Compound & Symmetry & System & Method & Result \\
\hline
trigonal Zn$_{2}$MgTe$_{3}$ & P31m & - & OFR2 & average volume per atom 29.4 Å^3/atom \\
Rh2PdAuNi4Ge4 & I4mm & +1.6% biaxial strain in the (001) plane & r2SCAN & a-axis length 5.173 angstrom; c 12.26 angstrom; ρ$_{calc}$ 10.47 g/cc; average distance from each atom to its closest neighbor 2.384 angstrom; shortest Ge–X distance (X in the first shell) 2.346 angstrom; d$_{max}$ from Ge to its first coordination shell 2.690 angstrom \\
orthorhombic Mn$_{2}$Gd$_{2}$Si$_{5}$Ge & Amm2 & - & r2SCAN & net magnetization 1.60 μB per atom \\
orthorhombic AlRhRu & Cmcm & - & PBEsol & E$_{f}$ -0.22 eV per atom \\